Calculated properties

r2SCAN+rVV10 run on Pb5SeTe4 (space group R3m) finished: formation enthalpy = -0.29 eV atom⁻¹